First-principles data

Crystal; Space group; Case; Theory; Remark; Result
TiFeCuAl(110) slab; F-43m, no. 216; 4.1 Å film; hybrid DFT (HSE06); -; density of states within about 0.2 eV of the Fermi level 0.555 states/eV per atom
InSn(110) slab; I4₁/amd, no. 141; 5.1 Å film; DFT (LDA); -; density of states within about 0.2 eV of the Fermi level 0.525 states/eV per atom
LaRhGa; P-62m, no. 189; -; MS-PBEl; -; density of states within about 0.2 eV of the Fermi level 0.808 states/eV per atom
SrNiGa₃(100) slab; I4mm, no. 107; 6.4 Å film; r2SCAN+rVV10; -; density of states within about 0.2 eV of the Fermi level 0.622 states/eV per atom
Hf₄TaN₄; I4/m, no. 87; -; SCAN+rVV10; -; density of states within about 0.2 eV of the Fermi level 0.270 states/eV per atom
CaYO4; Cm; (010) surface, 5.6 Å film; DFT (LDA); -; density of states within about 0.2 eV of the Fermi level 0.867 states/eV per atom
Ta₂MoN₃; P-62m, no. 189; -; hybrid DFT (HSE06); -; density of states within about 0.2 eV of the Fermi level 0.529 states/eV per atom
CaPd₂InGa; -; (100) film, about 9 Å thick (on the ordered crystal's own axes), with Sn for the outermost Ga; DFT (PBEsol); -; density of states within about 0.2 eV of the Fermi level 0.584 states/eV per atom
AgIn₅; -; (110) film, about 9 Å thick, with Cd for the outermost In; DFT (LDA); doubtful; density of states within about 0.2 eV of the Fermi level 0.380 states/eV per atom
Nb₂Fe(100) slab; I4/mmm, no. 139; 6.2 Å film; hybrid DFT (HSE06); -; "density of states within about 0.2 eV of the Fermi level 0.702 states/eV per atom; spin polarisation near the Fermi level -11.76 %; largest spin moment on one atom 3.308 μB"
LaRhAsF; P4/nmm, no. 129; -; DFT (LDA); -; density of states within about 0.2 eV of the Fermi level 0.462 states/eV per atom
Nb₂WS₅Se; Cm, no. 8; -; r2SCAN+D3(BJ); -; density of states within about 0.2 eV of the Fermi level 0.604 states/eV per atom